Calculated properties

Calculations on the Ir-Rh-Hg-Ga compound IrRhHgGa (No. 216) with HSE06 yield an elastic stiffness constant C$_{44}$ of 40.76 GPa, a ν (Hill average) of 0.404, an aggregate compressional wave velocity V$_P$ of 4.122 km/s, an isotropic aggregate V$_S$ of 1.651 km/s and an elastic-constant Debye temperature T$_D$ of 224.4 K.

Calculations on AlInCuLiSe$_4$ (No. 82) with PET-OMat-S (machine-learned potential) yield an elastic stiffness constant C$_{44}$ of 26.30 GPa, a largest normal-mode wavenumber at the simulation cell's Brillouin-zone center of 367.6 cm⁻¹, an enthalpy of mixing ΔH$_{mix}$ from the I$\bar{4}$ end members Cu$_2$InAlSe$_4$ and Li$_2$InAlSe$_4$ of 6.020 meV atom⁻¹, a ν (Hill average) of 0.303, an aggregate compressional wave velocity V$_P$ of 4.003 km/s and an isotropic aggregate V$_S$ of 2.129 km/s.